Calculated properties

Calculations on a gain peak (mostly the antisymmetric deformation of CH3 bonded to Si) in the infrared difference spectrum (after less before, reacting groups only, field normal to the surface, 20 cm-1 line width) of the step O-H* + SiMe3(NC4H8) → O-SiMe2(NC4H8)* + CH4 on amorphous SiO₂ with 4.1 OH/nm² (cell area 1.5 nm²) with r2SCAN+rVV10 (remark: not checked against measurements; one small patch, and a learned potential made the glass; the product may have lower forms) yield a per-cell gain in infrared absorption intensity, given as that of one equally tall line of 7.6 km/mol.
With HSE06 hybrid DFT, we obtain for N on O's site next to Ti on Hf's site in monoclinic HfO2 (space group P21/c) (charge 0, spin 1/2, on the O site with 3 Hf at a mean 2.08 Å, about C1 symmetry, nucleus: O with 3 Hf at 2.13 to 2.22 Å and 1 Ti at 2.29 Å, 2.89 Å from the atom with the most spin) (remark: this charge is never the stable one) an oxygen-17 hyperfine interaction tensor eigenvalue closest to zero of -4.84 MHz, a ¹⁷O principal hyperfine coupling constant (middle by magnitude) of -4.93 MHz, an oxygen-17 hyperfine interaction tensor eigenvalue farthest from zero of -13.9 MHz and a core-polarization contribution to the ¹⁷O isotropic hyperfine coupling constant of 2.19 MHz.
Calculations on the band of the Si-H stretch of SiH bonded to three Si (one mode per cell) beside the reacting site before the step SiH3CH3(g) → SiH2CH3* + H* (at two bonded surface atoms (bare Si and bare Si)) on (110)-oriented silicon with hydrogen surface termination outside the reaction site (cell area 1.3 nm²) with DFT (PBEsol) (remark: not checked against measurements; rough, from few k-points) yield an integrated IR absorption intensity per cell, summed over both in-plane polarisations of 54 km/mol.
With harmonic transition-state theory on rev-vdW-DF2, we obtain for the reaction CoCp2* → Co(cyclo[CCHCHCHCH])(Cp)* + H* on Co/Si-terminated CoSi(100) precovered with 1.9 (Cp) per nm² (surface cell area 1.56 nm²) (remark: this method missed its lab check on clean surfaces' barriers; any barrier to entering the layer is left out; may be too fast, as any rise to the separated fragments isn't counted) a common logarithm of the reaction probability per surface collision from the gas phase at 300 °C, layer blocking not included of 0.0.